Simulation summary

CH3CH2OH* → CH3CH2O* + H* step on the (0001) facet of Ru precovered with 1.3 COD per nm², 1.59 nm² cell, cod: 1,5-cyclooctadiene by harmonic transition-state theory on optB88-vdW//rev-vdW-DF2 (remark: the same calculation in rev-vdW-DF2 missed its lab check on clean surfaces' barriers; any barrier to entering the layer is left out) => log10 of the reactive sticking probability at 300 °C, assuming no blocking by the layer -1.5
the reaction Ir(MeCp)(cod)* → Ir(cod)* + (MeCp)* on Ir(211) precovered with 5.5 H per nm², 1.82 nm² cell, cod: 1,5-cyclooctadiene by harmonic transition-state theory on RPBE//rev-vdW-DF2 (remark: any barrier to entering the layer is left out; may be too fast, as any rise to the separated fragments isn't counted) => log10 of the reactive sticking probability at 300 °C, assuming no blocking by the layer -9.5
reaction Rh(C2H4)2(Cp)* → Rh(C2H4)2* + (Cp)* on Rh(111) precovered with 1.3 (Cp) per nm², cell cross-section 1.57 nm^2 by harmonic transition-state theory on RPBE//rev-vdW-DF2 (remark: the path may rise further; any barrier to entering the layer is left out; only an estimate, as no saddle converged; may be too fast, as any rise to the separated fragments isn't counted) => log10 of the reactive sticking probability at 300 °C, assuming no blocking by the layer -13.7
cleavage of adsorbed HCOOH to adsorbed COOH plus adsorbed H on Mo(110) precovered to 1.1 PhMe per nm², cell cross-section 1.75 nm^2 by harmonic transition-state theory on r²SCAN+rVV10//rev-vdW-DF2 (remark: the same calculation in rev-vdW-DF2 missed its lab check on clean surfaces' barriers; the barrier may be too high, as the path starts above the reactants' lowest state; any barrier to entering the layer is left out) => log10 of the reactive sticking probability at 300 °C, assuming no blocking by the layer 0.0